First-principles data

Task: estimate the r2SCAN result for Co4GaSn3 (R3).
Answer: calculated density 9.26 g/cm3, energy relative to the most stable decomposition products 194 meV per atom, atomisation energy per atom 3.79 eV/atom and N(EF) 0.22 per eV per atom

Task: estimate the r2SCAN+rVV10 result for CrNb4S8 (P63/mmc).
Answer: calculated density 4.91 g/cm3, energy relative to the most stable decomposition products -20 meV per atom, atomisation energy per atom 5.60 eV/atom and N(EF) 0.25 per eV per atom

In experiments on PtCu (hongshiite, R-3m), the density is 15.63 g/cm³.
Q: What does r2SCAN give for L11 PtCu (R-3m)?
A: The calculated density is 15.77 g/cm3, the energy relative to the most stable decomposition products is -24 meV per atom, the atomisation energy per atom is 4.97 eV/atom and the N(EF) is 0.38 per eV per atom.

Q: What does r2SCAN give for TiFe5 (Cmmm)?
A: The calculated density is 7.44 g/cm3, the energy relative to the most stable decomposition products is 31 meV per atom, the atomisation energy per atom is 4.75 eV/atom and the N(EF) is 0.65 per eV per atom.

Task: estimate the r2SCAN result for Sr2AlNbO6 (Fm-3m).
Answer: calculated density 5.50 g/cm3, energy relative to the most stable decomposition products -47 meV per atom and atomisation energy per atom 6.36 eV/atom

Q: What does r2SCAN give for HfZr5N4 (C2/m)?
A: The calculated density is 7.93 g/cm3, the energy relative to the most stable decomposition products is 52 meV per atom, the atomisation energy per atom is 6.96 eV/atom and the N(EF) is 0.48 per eV per atom.

Task: estimate the r2SCAN result for SrMgP2O7 (P21/c).
Answer: calculated density 3.39 g/cm3, energy relative to the most stable decomposition products 0 meV per atom and atomisation energy per atom 5.65 eV/atom

In experiments on InSe (P63/mmc), the density is 5.55 g/cm³ (hexagonal).
Q: What does r2SCAN+rVV10 give for β-InSe?
A: The calculated density is 5.44 g/cm3, the energy relative to the most stable decomposition products is -41 meV per atom and the atomisation energy per atom is 3.33 eV/atom.

Q: What does r2SCAN give for Ca4Mo3O10 (I4/mmm)?
A: The calculated density is 4.73 g/cm3, the energy relative to the most stable decomposition products is 117 meV per atom, the atomisation energy per atom is 5.76 eV/atom and the N(EF) is 0.20 per eV per atom.

Q: What does r2SCAN+rVV10 give for SrPd2Ge2 (I4/mmm)?
A: The calculated density is 7.56 g/cm3, the energy relative to the most stable decomposition products is -33 meV per atom, the atomisation energy per atom is 4.53 eV/atom and the N(EF) is 0.54 per eV per atom.

Q: What does r2SCAN give for Fe2CoAl4 (I4/mmm)?
A: The calculated density is 5.54 g/cm3, the energy relative to the most stable decomposition products is 44 meV per atom, the atomisation energy per atom is 4.35 eV/atom and the N(EF) is 0.39 per eV per atom.

Q: What does r2SCAN give for NdNiC (P42/mmc)?
A: The calculated density is 7.23 g/cm3, the energy relative to the most stable decomposition products is -29 meV per atom and the N(EF) is 0.33 per eV per atom.